P substituting for Mo at the (211) twin boundary in C11b MoSi2 (replacing Mo at the most open boundary site, coverage of one solute atom per 0.85 nm²) was studied in r²SCAN (remark: not checked against measurements), where its solute segregation energy, referenced to a substitutional site in bulk MoSi2 (negative values favour segregation) equals -2.01 eV.